Formula & Symmetry & Case & Functional & Remark & Result \\
\hline
SrNiSn$_3$ & #107 & K$_\text{Sr}$, 1/5 substitution & r²SCAN & - & ΔE$_{sub}$ 1.29 eV \\
Ca$_2$BiS & #166 & P$_\text{S}$, 1/7 substitution & r2SCAN+D3(BJ)-ATM & doubtful: the average over energy may be far from the value at the Fermi level itself, and can even change the other way & electronic DOS in a window of about ±0.4 eV centered on the Fermi energy 0.129 states/eV per atom \\